Calculated properties

| formula | symmetry | case | theory | theoretical band gap [eV] |
|---|---|---|---|---|
| ordered Cd₀.₄Hg₀.₆Se₀.₄S₀.₆ | Cm | - | DFT-HSE06 | 0.44 |
| HgZn₂S₃ (11-20) | R3m | 3.9 Å thick film | DFT-HSE06 | 3.27 |
| europium hydride bromide (100) | P4/nmm | 6.1 Å thick film | DFT-HSE06 | 1.97 |
| Co₂CuSn₄ | R-3m | - | PBEsol+DMFT | 0.00 |